Computed values

Calculations on ordered Ta0.5Nb0.5P in #44 (Imm2 atomic arrangement with 33% mixed pairs) with rev-vdW-DF2 (remark: doubtful: it includes the strain energy of another functional's geometry) yield a total energy minus that of the Imm2 configuration in which 17% of pairs are unlike of -0.404 meV per atom.